DFT results

Calculations on Tl₂AuAs (Cmcm) with HSE06 hybrid DFT yield a theoretical E_g of 0.0 eV.

With r2SCAN meta-GGA, we obtain for titanium niobium oxide (TiNb₂O₇) (C2/m) a theoretical E_g of 2.1 eV.

Calculations on Mg2ScAlSe5 (P-3m1) with HSE06 hybrid DFT yield a theoretical E_g of 0.7 eV.

With r2SCAN+U, we obtain for MnPdF6 (R-3) a theoretical E_g of 1.7 eV.

With r2SCAN+rVV10, we obtain for lithium ozonide (LiO₃) (Imm2) a theoretical E_g of 1.4 eV.

Calculations on Na2BeS2 (Ibam) with HSE06 hybrid DFT yield a theoretical E_g of 4.7 eV.

Calculations on BaTe2O6 (Cmcm) with r2SCAN meta-GGA yield a theoretical E_g of 2.5 eV.

Calculations on Mn2CoGe2 (Pmma) with r2SCAN meta-GGA yield a theoretical E_g of 0.0 eV.

With r2SCAN meta-GGA, we obtain for Co₅Fe₂Ti (P4/mmm) a theoretical E_g of 0.0 eV.

With r2SCAN meta-GGA, we obtain for Hf2ZrO6 (Pmn21) a theoretical E_g of 4.1 eV.

With r2SCAN meta-GGA, we obtain for Pt₄KAs (Cmcm) a theoretical E_g of 0.0 eV.

With r2SCAN+U, we obtain for KTiF4 (Amm2) a theoretical E_g of 2.2 eV.